DFT results

crystal	space group	case	theory	S (n_e = 10¹⁹ cm⁻³, T = 900 K, constant τ) [uV/K]	transport effective mass at an electron density of 10¹⁹ cm⁻³ and 900 K [m₀]	N_v*K* for 10¹⁹ electrons/cm³ at T = 900 K	maximum n-type power factor at 900 K (τ = 10 fs) [μW/(cm K²)]	n-type PF_max (best axis, 900 K, τ = 10 fs) [μW/(cm K²)]	ratio of the maximum n-type power factor along the best axis to the worst-axis power factor at the same carrier concentration and 900 K
rhombohedral LaNa6Sb3	No. 166	temperature: 900, bands: hse06, doping: 19	Boltzmann transport at a constant relaxation time (r²SCAN's bands fitted to HSE06's, with spin-orbit coupling)	-487	0.64	3.7	55.0	79.7	11.9